loss of CO from gas-phase FeBr(CO)₂⁺ to form FeBr(CO)⁺ was studied in ωB97M-V//ωB97X-D3(BJ) (remark: not checked against measurements), where its reaction energy for dissociation at 0 K equals 1.05 eV.

Within HSE06 on r2SCAN+rVV10 geometries, monoclinic (P21/c) Hf0.5Zr0.5O2 with Zn on 6.25% of the cation sites and compensating vacancies on 3.12% of the O sites (stress-free, one quasi-random Hf15Zr15Zn2O62 cell) (remark: not checked against measurements) is found to have an energy relative to the polar orthorhombic Pca2_1 phase of -62.6 meV per formula unit.